Computed values

compound  symmetry  case  theory  remark  result
cubic AgNb3  Fm-3m  -  PET-OMAD-S (machine-learned potential)  -  Hill shear modulus 35.41 GPa; VRH Young's modulus 99.24 GPa; enthalpy of mixing ΔH_mix with respect to pure Im-3m niobium and Im-3m silver 222.6 meV atom⁻¹; Poisson's ratio (Voigt–Reuss–Hill average) 0.401; polycrystalline P-wave velocity 4.806 km/s; speed of sound (shear waves, polycrystal) 1.952 km/s
trigonal CNb10Si6  P-31m  neutral V_Si center, 34-site supercell  HSE  -  electronic DOS in a window of about ±0.4 eV centered on the Fermi energy 0.374 states/eV per atom
monoclinic Al3O6Y  C2/c  -  r2SCAN+D3(BJ)-ATM  -  formation energy -3.48 eV/atom
trigonal CoH6K2Mg  P-3  neutral Li_i center, 30-site supercell  GGA-PBEsol  -  electronic DOS in a window of about ±0.4 eV centered on the Fermi energy 0.258 states/eV per atom
orthorhombic ordered Cd0.5Zn0.5S0.75Se0.25  Fmm2  -  GGA-PBEsol  -  Hill shear modulus 23.33 GPa; VRH Young's modulus 62.64 GPa; Poisson's ratio (Voigt–Reuss–Hill average) 0.342
tetragonal GeTiV  I4/mmm  neutral Vac_Ge center, 30-site supercell  r²SCAN  -  electronic DOS in a window of about ±0.4 eV centered on the Fermi energy 0.671 states/eV per atom
cubic Cr4GaNiS8  F-43m  -  GGA-PBEsol  -  electronic DOS in a window of about ±0.4 eV centered on the Fermi energy 0.440 states/eV per atom; spin polarization near E_F 57.56 %; maximum atom-resolved spin moment 2.588 μB
tetragonal BaLa5S8  I-4  neutral V_La center (site 1 of 2), 28-site supercell  r²SCAN  doubtful: the cell, or its vacuum, may be too small for this result  electronic DOS in a window of about ±0.4 eV centered on the Fermi energy 0.511 states/eV per atom
tetragonal BNi3  I-4  (100) slab, 8.3 Å slab  SOGGA  -  electronic DOS in a window of about ±0.2 eV centered on the Fermi energy 0.879 states/eV per atom
TaWCo4  P-3m1  (10-10) surface, 12.1 Å film  r²SCAN  -  electronic DOS in a window of about ±0.2 eV centered on the Fermi energy 1.292 states/eV per atom
tetragonal Co2Y2Zn  P4/mbm  Ag_Zn center, 1 in every 6 substituted  GGA-PBEsol  -  electronic DOS in a window of about ±0.4 eV centered on the Fermi energy 0.939 states/eV per atom
tetragonal BFe2  I4/mcm  Ag_Fe center, 1 in every 16 substituted  r2SCAN+rVV10  -  electronic DOS in a window of about ±0.4 eV centered on the Fermi energy 0.424 states/eV per atom; spin polarization near E_F -42.25 %; total spin magnetic moment of the cell 34.88 μB; maximum atom-resolved spin moment 2.626 μB
Hf3ZrPd4Ge4  Pm  -  r2SCAN+D3(BJ)+SOC  -  volume per atom 16.6 Å³ per atom
Ga2Al3N5  I-4m2  Sn substituting for Al (site 1 of 2), 1 in 15  PET-OMat-S (machine-learned potential)  -  energy of substitution 3.68 eV
rhombohedral BiO6ScSr2  R-3  -  GGA-PBEsol  -  formation energy -2.54 eV/atom
hexagonal CaGe2LaNi4  P-6m2  (11-20) slab, 8.1 Å slab  PET-OMat-S (machine-learned potential)  -  surface formation energy 1.19 J m⁻²
LaPbSbO6  P312  neutral Cu interstitial, 27-atom cell, from the pure elements  r2SCAN+rVV10  doubtful: it includes the strain energy of another functional's geometry  energy of formation 1.56 eV
W3Mo3Al2  R32  (10-10) surface, 6.0 Å film  LDA  -  vacuum work function 4.23 eV
Heusler AlNi2Ta  -  (110) slab, 12.6 Å slab  GGA-PBEsol  -  electronic DOS in a window of about ±0.2 eV centered on the Fermi energy 0.645 states/eV per atom
SrCa2Zn2  I4/mmm  -  r2SCAN+SOC  -  electronic DOS in a window of about ±0.2 eV centered on the Fermi energy 0.905 states/eV per atom
tetragonal FeGe4Pt3Y2  P-4m2  neutral Y_Pt center (4-fold site), 30-site supercell  GGA-PBEsol  -  electronic DOS in a window of about ±0.4 eV centered on the Fermi energy 0.606 states/eV per atom; spin polarization near E_F -20.95 %; maximum atom-resolved spin moment 1.647 μB
Ta6Mo5Co  Immm  neutral Mo vacancy (site 3 of 3), 24-atom cell, from the pure elements  GGA-PBEsol  -  energy of formation 2.90 eV
trigonal AlRuZr  P31m  neutral V_Zr center, 27-site supercell  r²SCAN  -  average outward displacement of the defect's nearest neighbors -0.048 angstrom; maximum host-atom displacement 0.245 angstrom
tetragonal Au2PtZn  P4mm  -  HSE  -  K_0 157 GPa
monoclinic AuBr5La4  C2/m  (010) slab, 8.1 Å slab  r2SCAN+SOC  -  theoretical band-gap energy 0.00 eV
Sc2Se3  -  Cd_Sc center in a sheet, 1 in every 14 substituted  r²SCAN  -  theoretical widest band gap in the vicinity of the Fermi level 1.761 eV; theoretical energy gap between occupied and unoccupied states 0.000 eV
orthorhombic Al2O5Sn  Cmcm  neutral V_Sn center, 48-atom supercell, referenced to the pure elements  r²SCAN  -  energy of formation 11.21 eV
rhombohedral LaS2Y  R-3m  (11-20) slab, 7.9 Å slab  r2SCAN+SOC  -  vacuum work function 2.36 eV
half-Heusler GeIrNb  -  neutral Li_i center, 24-site supercell  GGA-PBEsol  doubtful: the moment doesn't fit the electron count, so bands are partly filled on this k-mesh  total spin magnetic moment of the cell 0.524 μB; maximum atom-resolved spin moment 0.054 μB
ScInAl  P-6m2  neutral In-on-Sc antisite, 36-atom cell  HSE  -  electronic DOS in a window of about ±0.4 eV centered on the Fermi energy 0.364 states/eV per atom
HfTaC2  R-3m  Zr substituting for Ta, 1 in 7  r²SCAN  -  a-axis lattice constant 3.221 angstrom; length of lattice vector c 15.83 angstrom; average nearest-neighbor distance at the 6-coordinate dopant site 2.302 angstrom; atomic volume change ΔΩ/Ω_0 1.145 %
hexagonal MgYZn4  P6/mmm  Al_Mg center, 1 in every 6 substituted  HSE  -  electronic DOS in a window of about ±0.4 eV centered on the Fermi energy 0.367 states/eV per atom